BaCu<sub>2</sub>O<sub>3</sub> (Cmmm, No. 65) ((001) plane strained biaxially by -0.5%) was studied in PBEsol+DMFT, where its largest long-lived d-shell local moment in the paramagnetic state equals 0.786 Bohr magnetons and its largest unscreened (instantaneous) d-shell local moment equals 0.919 Bohr magnetons.